formula  symmetry  system  functional  remark  result
double perovskite Ba2TmNbO6  -  La-for-Ba substitution (La_{Ba})  r²SCAN with HSE06 band edges  further charges may be stable  emission bandwidth at 300 K for hole capture by a center of charge 0 0.64 eV
BaCa2(CO3)2F2  Cmcm  Ba vacancy  r²SCAN with HSE06 band edges  further charges may be stable  full width at half maximum of the emission band at 300 K for electron capture at charge -1 0.81 eV